1. a shorted capacitor of polar (Pca21) Hf0.5Zr0.5O2 (001) between Ti-ended TiN(111) electrodes, 8 cation planes thick, ordered alloy, rock-salt TiN strained to fit the film, abrupt single-domain model, polarization counted from cubic fluorite, polarized from bottom to top, with one O vacancy between cation planes 5 and 6 from the bottom, on a site that is fourfold in the bulk, one per 79 Å², neutral cell, planes counted from the interface that the polarization points away from: r2SCAN+rVV10 (remark: not checked against measurements; the film became distorted at an interface) Fermi-level density of states of cation layer 1 0.23 per eV per cation, Fermi-level density of states of cation layer 2 0.013 per eV per cation, Fermi-level density of states of cation layer 3 0.0019 per eV per cation, Fermi-level density of states of cation layer 4 0.00049 per eV per cation, Fermi-level density of states of cation layer 5 0.0028 per eV per cation, Fermi-level density of states of cation layer 6 0.018 per eV per cation
2. BaTiO$_3$(001) thin-film capacitor (polar tetragonal P4mm phase) with TiC(001) electrodes at zero bias (short circuit), 17 cation planes thick, ending in BaO, rock-salt TiC strained to fit the film, abrupt single-domain model, planes counted from the interface that the polarization points away from: r2SCAN+rVV10 (remark: not checked against measurements; the electrode is strained by up to 8.2%) Fermi-level density of states of cation layer 1 0.0041 per eV per cation, Fermi-level density of states of cation layer 2 0.25 per eV per cation, Fermi-level density of states of cation layer 3 0.0023 per eV per cation, Fermi-level density of states of cation layer 4 0.14 per eV per cation, Fermi-level density of states of cation layer 5 0.0013 per eV per cation, Fermi-level density of states of cation layer 6 0.073 per eV per cation
3. a shorted capacitor of polar (Pca21) Hf0.5Zr0.5O2 (001) between Mo(110) electrodes, 8 cation planes thick, ordered alloy, bcc Mo strained to fit the film, abrupt single-domain model, polarization counted from cubic fluorite, polarized from bottom to top, with one O vacancy between cation planes 4 and 5 from the bottom, on a site that is fourfold in the bulk, one per 79 Å², neutral cell, planes counted from the interface that the polarization points away from: r2SCAN+rVV10 (remark: not checked against measurements) Fermi-level density of states of cation layer 1 0.097 per eV per cation, Fermi-level density of states of cation layer 2 0.0057 per eV per cation, Fermi-level density of states of cation layer 3 0.00043 per eV per cation, Fermi-level density of states of cation layer 4 0.0023 per eV per cation, Fermi-level density of states of cation layer 5 0.0019 per eV per cation, Fermi-level density of states of cation layer 6 0.00073 per eV per cation
4. short-circuited MIM structure (insulator: wurtzite AlN(0001), electrodes: NiAl(110)), 8 cation planes thick, CsCl-type NiAl strained to fit the film, abrupt single-domain model, planes counted from the interface that the polarization points away from: r2SCAN+rVV10 (remark: not checked against measurements; the electrode is strained by up to 6.0%) Fermi-level density of states of cation layer 1 0.0051 per eV per cation, Fermi-level density of states of cation layer 2 0.00053 per eV per cation, Fermi-level density of states of cation layer 3 5.6e-05 per eV per cation, Fermi-level density of states of cation layer 4 8.8e-06 per eV per cation, Fermi-level density of states of cation layer 5 4.3e-05 per eV per cation, Fermi-level density of states of cation layer 6 0.00023 per eV per cation